First-principles data

According to r2SCAN+rVV10, Ti$_2$AlN(10-10) [P6$_3$/mmc] grown on GaN(10-10) [P6$_3$mc] (remark: this method failed a lab check: work of separation) has a separation work of 1.67 J/m^2. At the r²SCAN level, ScNi2 on GaN(10-10) shows a specific interface energy γ$_i$ of 0.76 J/m^2.